Calculated properties

Ge dangling bond with mixed back-bonding (two O, one Ge) near GeO<sub>2</sub>-covered Ge(001), model 2, 1.1 Å into the amorphous GeO2 from interface 1, total charge 0, reaction: Ge• + HCl → Ge-Cl + H by r²SCAN+rVV10 (remark: one path at one site in one model; the released atom ends up bonded, not free; may include a change elsewhere in the stack; the start is hardly a minimum; not checked against measurements) → E<sub>IS</sub> relative to neutral DB + HCl(g) 0.11 eV
a Ge dangling bond (backed by three Si) near the interface of SiO2 on relaxed Si0.75Ge0.25(001), 0.5 Å into the Si0.75Ge0.25 from interface 2, total charge 0, reaction: Ge• + HCl → Ge-Cl + H by HSE06 (remark: one path at one site in one model; the released atom ends up bonded, not free; not checked against measurements) → E<sub>IS</sub> relative to neutral DB + HCl(g) 0.20 eV, transition-state energy, E<sub>TS</sub>, with the bare neutral dangling bond and HCl in the gas phase as the energy zero 1.16 eV, relative energy of the final state (zero: separated neutral dangling bond and HCl gas molecule) 0.32 eV
Ge DB backed by three Ge atoms near the Ge(001)/SiO<sub>2</sub> interface, 0.7 Å into the Ge from interface 1, total charge 0, reaction: Ge• + HCl → Ge-Cl + H by r²SCAN+rVV10 (remark: one path at one site in one model; the released atom ends up bonded, not free; an end point may not be fully relaxed; the reactants have a lower arrangement; not checked against measurements) → E<sub>IS</sub> relative to neutral DB + HCl(g) 0.30 eV
Si dangling bond (backed by one Ge, one O and one Si) near the interface of HfO<sub>2</sub>/SiO<sub>2</sub> on Si<sub>0.5</sub>Ge<sub>0.5</sub>(001) strained to Si, 0.7 Å into the Si0.5Ge0.5 from interface 1, the upper (001) face of Si0.5Ge0.5 against SiO2, total charge 0, reaction: Si• + HCl → Si-Cl + H by RPBE (remark: one path at one site in one model; the released atom ends up bonded, not free; not checked against measurements) → E<sub>IS</sub> relative to neutral DB + HCl(g) 1.46 eV